Formula & Case & Theory & Remark & Highest overall barrier between any state and a later state, with the desorption step counted [eV] \\
\hline
β-ZrF$_{4}$ ($\bar{1}$11) surface & ligand transfer F* + SOCl2 → Cl* + SOFCl, which hands Cl to a top Zr atom (originally bonded to 6 F), 1.80 nm² cell & r²SCAN+rVV10 & this method missed its lab check on barriers; includes a rearrangement after desorption; the barrier may be largely the molecule's release from another site & 1.42 \\